According to PBEsol, monoclinic Sr2VNbO6 (C2/m, No. 12) ((001)-layered antiferromagnetic order) has a theoretical density of 5.712 g/cm³ and an average nearest-neighbor distance of 2.086 Å.